compound & symmetry & system & theory & remark & electron-phonon interaction constant lambda & electron MFP at 300 K [nm] \\
\hline
PtCu$_{2}$Al intermetallic & Pmm2 & - & DFT (r2SCAN) & - & 0.260 & 16.03 \\
NiCuIn intermetallic & F-43m & - & DFT (r2SCAN) & - & 0.401 & 9.913 \\
tantalum titanium silicide TaTiSi$_{2}$ & Pmn2$_{1}$ & - & DFT (r2SCAN) & - & 0.412 & 5.714 \\
hafnium niobium nitride Hf$_{2}$Nb$_{2}$N$_{3}$ & Imm2 & on the lattice of Hf2W2N3 & DFT-PBEsol & - & 0.540 & 4.543 \\
CoInSb & F-43m & - & DFT (r2SCAN) & - & 0.408 & 6.440 \\
Nb$_{3}$Al$_{5}$ intermetallic & Cmmm & - & DFT (r2SCAN) & - & 0.347 & 8.784 \\
magnesium silicide MgSi & P2$_{1}$/m & - & DFT-PBEsol & - & 0.341 & 12.73 \\
SrPt$_{4}$Ag intermetallic & F-43m & on the lattice of CaPt4Ag & DFT (r2SCAN) & - & 0.354 & 7.287 \\
TaTiGe$_{2}$Si$_{2}$ & C2 & - & DFT (r2SCAN) & - & 0.271 & 14.48 \\
Ta$_{2}$NbAsP$_{2}$ & Amm2 & - & DFT-PBEsol & doubtful & 0.075 & 26.87 \\
Nb$_{3}$Ru intermetallic & Immm & - & DFT (r2SCAN) & - & 0.338 & 10.90 \\
LaCoAl intermetallic & C2/m & - & DFT (r2SCAN) & - & 0.501 & 3.527 \\